PBEsol run on polar orthorhombic (Pca21) Hf₀.₅Zr₀.₅O₂ with Lu on 18.8% of the cation sites and compensating vacancies on 4.69% of the O sites, fully relaxed, single Hf₁₃Zr₁₃Lu₆O₆₁ SQS (remark: not checked against measurements; the polar phase is strongly distorted) finished: one third of the trace of the optical dielectric tensor = 5.08
PBEsol run on polar orthorhombic (Pca21) HfO2 with Lu on 6.25% of the cation sites and compensating vacancies on 1.56% of the O sites, stress-free, one quasi-random Hf30Lu2O63 cell (remark: not checked against measurements) finished: one third of the trace of the optical dielectric tensor = 5.07